* H2S adsorbed on α-cristobalite SiO2(101) with 4.9 Si-H per nm², coverage 0.61 per nm², intact: HSE06-D3//r2SCAN+rVV10 (remark: not checked against measurements) adsorption energy (negative if bound) -0.26 eV
* HfCl4 adsorbed on OH-terminated Si(111), with one OH on each top Si atom, coverage 0.87 × 10¹⁴ cm⁻², molecular state: RPA@PBEsol//r2SCAN+rVV10 (remark: not checked against measurements; an idealized termination) adsorption energy (negative if bound) -0.84 eV
* CH3CHCH2/Ru(10-15): RPBE//rev-vdW-DF2 (remark: the same calculation in rev-vdW-DF2 missed its lab check) adsorption energy (negative if bound) -0.93 eV, formation energy (against CH4(g) and H2(g)) 2.10 eV
* SiH2(NEt2)2 adsorbed on bare monoclinic HfO2(-111), coverage 0.57 × 10¹⁴ cm⁻², molecular state: r2SCAN+rVV10 (remark: not checked against measurements) adsorption energy (negative if bound) -2.12 eV
* CH4 adsorbed on the clean α-Al2O3(0001) surface, coverage 0.73 × 10¹⁴ cm⁻², molecular state: rev-vdW-DF2//r2SCAN+rVV10 adsorption energy (negative if bound) -0.29 eV